Simulation summary

| crystal | symmetry | method | lowest zone-centre optic mode frequency (negative when imaginary) [cm^-1] |
|---|---|---|---|
| Ag2Pt3Ti | Cmmm, No. 65 | DFT-PBEsol | 91.59 |
| AgPdTa | I4mm, No. 107 | MACE-MPA-0 (machine-learned potential) | 129.3 |
| Ag6TaSb | P4/mmm, No. 123 | MACE-MPA-0 (machine-learned potential) | 52.37 |
| InZr5 | Cmmm, No. 65 | MACE-MPA-0 (machine-learned potential) | 74.73 |
| RuScC2 | P4/nmm, No. 129 | DFT-r2SCAN | 84.12 |
| Cu8Fe | I4/mmm, No. 139 | SevenNet-0 (machine-learned potential) | 128.6 |
| ZnHg3Se2Te2 | R3m, No. 160 | DFT (LDA) | 22.82 |
| Co2Ir | Fd-3m, No. 227 | MACE-MPA-0 (machine-learned potential) | 49.34 |